Calculated properties

When TiCuKS3 in Cmcm is calculated with hybrid DFT (HSE06), the calculated band gap is 0.59 eV.